Compound & Space group & Theory & Remark & Volume [Å³/atom] \\
\hline
PbRuO4 & Cmmm & MACE-MPA-0 (machine-learned potential) & - & 13 \\
In2Al2PAs3 & R3m & LDA & - & 24 \\
W4Cr2CN & P-3m1 & PBE & doubtful & 13 \\
Pb2Si3C3Sn2 & R3m & rev-vdW-DF2 & - & 18 \\